Ru2Al3 (I4/mmm), Ta on Ru's site, rich limits set by the pure elements or spontaneous vacancies, ignoring other compounds; DFT (r2SCAN) (remark: not checked against measurements); solution energy (Ru-rich, Ta from bulk Ta) 1.83 eV; solution energy (Al-rich, Ta from bulk Ta) -0.09 eV
TiSi (titanium silicide) (Pnma, No. 62), hafnium incorporated on the silicon sublattice (HfSi), element-rich limits at μ$_{i}$ = μ$_{i}$(pure element) or where a vacancy formation energy reaches zero, other compounds neglected; PBEsol on r2SCAN geometries (remark: not checked against measurements); solution energy (Ti-rich, Hf from bulk Hf) 2.12 eV; solution energy (Si-rich, Hf from bulk Hf) 3.83 eV
WN (tungsten nitride) (Pm-3m, No. 221), iridium incorporated on the tungsten sublattice (IrW); optB86b-vdW on r2SCAN geometries (remark: not checked against measurements); solution energy (against bulk Ir and bulk W) 2.21 eV
WSi2 (I4/mmm), Ga on Si's site, rich limits set by the pure elements or spontaneous vacancies, ignoring other compounds; RPBE on r2SCAN geometries (remark: not checked against measurements; may not be converged with the cell's size); solution energy (W-rich, Ga from bulk Ga) 0.02 eV; solution energy (Si-rich, Ga from bulk Ga) 0.48 eV
Mo$_{3}$Si (molybdenum silicide) (Pm-3n, No. 223), interstitial nickel atom (Ni$_{i}$); RPBE on r2SCAN geometries (remark: not checked against measurements); solution energy (against bulk Ni) 4.45 eV
Sc-Al compound ScAl (Pm-3m, No. 221), molybdenum incorporated on the scandium sublattice (MoSc), element-rich limits at μ$_{i}$ = μ$_{i}$(pure element) or where a vacancy formation energy reaches zero, other compounds neglected; DFT (r2SCAN) (remark: not checked against measurements); solution energy (Sc-rich, Mo from bulk Mo) 1.74 eV; solution energy (Al-rich, Mo from bulk Mo) 0.76 eV
palladium interstitial in hydrogenated silicon nitride glass (SiN:H), 20 at.% hydrogen, charge state +1, E$_{F}$ at midgap, averaged over the lowest-energy site of each cell; DD-PBE0 on r2SCAN geometries (remark: not checked against measurements; the glass is a bond-switching model); solution energy (against a free Pd atom) -1.39 eV
OsAl (Pm-3m), interstitial P, most stable site, P next to 2 Al and 4 Os, P taken from P2 gas; PBEsol on rescaled r2SCAN geometries (remark: not checked against measurements); solution energy (without zero-point energy) 2.44 eV; solution energy (with zero-point energy from r2SCAN) 2.51 eV
WC (tungsten carbide) (P-6m2, No. 187), iridium incorporated on the tungsten sublattice (IrW); PBEsol on r2SCAN geometries (remark: not checked against measurements); solution energy (against bulk Ir and bulk W) 1.90 eV
Pd2Si (P-62m), W on Si's site, the lowest of the inequivalent sites; RPBE on r2SCAN geometries (remark: not checked against measurements); solution energy (against bulk W and bulk Si) 3.40 eV
V$_{2}$AlC (vanadium aluminum carbide) (P6$_{3}$/mmc, No. 194), interstitial titanium atom (Ti$_{i}$); optB86b-vdW on r2SCAN geometries (remark: not checked against measurements; it pushes an atom of V off its site); solution energy (against bulk Ti) 3.47 eV
extra Ni atom in amorphous SiOₓ with x = 1.75, charge state -1, E$_{F}$ at midgap, averaged over the lowest-energy site of each cell; PBEsol on r2SCAN geometries (remark: not checked against measurements; the glass is a bond-switching model); solution energy (against bulk Ni) 3.40 eV; solution energy (against a free Ni atom) -2.06 eV